DFT results

Q: What does r²SCAN give for Ba1 Cu2 Mg1 P2 (space group P-3m1) (-3% (10-10) biaxial strain)?
A: The density of electronic states g(E) within roughly 0.2 eV on either side of the Fermi level is 0.070 states/eV per atom, the E_strained − E_unstrained is 15.77 meV per atom and the mean in-plane normal stress in the tension-positive convention is -4.432 GPa.

Task: estimate the revTPSS result for Ag1 Hf1 Mg1 Y1 (space group P4mm) (cell parameters taken from MgHfZrAg).
Answer: reflectance (589 nm) 62.87 %, 589 nm refractive index 2.736, k at 589 nm 3.939, 193 nm refractive index 1.077 and k at 193 nm 1.779

Q: What does r²SCAN give for Ru3 V5 (space group P4/mmm) (+1.5% (001) biaxial strain)?
A: The cell parameter a is 3.009 angstrom, the c-axis length is 11.91 angstrom, the theoretical density is 8.594 g/cm3, the nearest-neighbor distance averaged over all atoms is 2.587 angstrom, the minimum first-shell distance around Ru is 2.602 angstrom and the distance from Ru to its farthest first-shell neighbor is 2.609 angstrom.

Q: What does HISS give for Ti2TaV3C4 (space group P-3m1) (at 8 GPa) (remark: doubtful: the cell isn't fully relaxed)?
A: The average volume per atom is 11 Å³/atom.

Q: What does PET-OMat-S (machine-learned potential) give for Co2 O3 Sr1 (space group Cmmm)?
A: The compression modulus is 75 GPa.

Q: What does HSE06 give for As1 Ba1 P1 Ru2 (space group I4mm)?
A: The average volume per atom is 20 Å³/atom.

Q: What does r²SCAN give for La4 Pd3 Rh1 (space group P-1) (-1% (001) biaxial strain)?
A: The distance from La to its farthest first-shell neighbor is 3.355 angstrom and the strain along the (001) plane normal is 1.273 %.

Q: What does r²SCAN give for Ca2 In1 La1 S4 (space group P2/m) (-1.2% (001) biaxial strain)?
A: The cell parameter a is 7.046 angstrom, the cell parameter along the b axis is 4.110 angstrom, the c-axis length is 7.368 angstrom, the theoretical density is 3.788 g/cm3, the nearest-neighbor distance averaged over all atoms is 2.868 angstrom and the minimum first-shell distance around In is 3.022 angstrom.

Q: What does rev-vdW-DF2 give for S4 Se2 Sn2 Zr1 (space group Cm)?
A: The calculated smallest valence-to-conduction band gap at the same k-point is 0.602 eV.

Task: estimate the LDA result for Au2 Cd3 Pt1 (space group P4/mmm).
Answer: density of electronic states g(E) within roughly 0.2 eV on either side of the Fermi level 0.320 states/eV per atom

Task: estimate the LDA result for O11 Sc2 Si4 (space group P-1) (-1.6% [100] uniaxial strain).
Answer: calculated smallest valence-to-conduction band gap at the same k-point 3.929 eV

Q: What does PET-OMAD-S (machine-learned potential) give for Cu3 Nb5 (space group P4/mmm)?
A: The average volume per atom is 15 Å³/atom.

Task: estimate the r2SCAN+rVV10 result for HfSnS2Te2 (space group P-3m1) (-1% biaxial strain in the (0001) plane).
Answer: density of electronic states g(E) within roughly 0.2 eV on either side of the Fermi level 0.182 states/eV per atom

Q: What does r²SCAN give for Au4Ag2Cd3 (space group C2/m) (-0.8% biaxial strain in the (010) plane)?
A: The density of electronic states g(E) within roughly 0.2 eV on either side of the Fermi level is 0.291 states/eV per atom, the E_strained − E_unstrained is 1.092 meV per atom and the mean in-plane normal stress in the tension-positive convention is -1.121 GPa.

Q: What does r²SCAN give for Lu1 O8 Sc1 Ta2 (space group P2) ((100) plane strained biaxially by +1.5%, remaining dimensions unchanged)?
A: The calculated smallest valence-to-conduction band gap at the same k-point is 4.520 eV.

Q: What does LDA give for C2H6Cl5TaTe (space group Cmc2_1) (remark: doubtful: it includes the strain energy of another functional's geometry)?
A: The heat of formation is -0.7 eV per atom.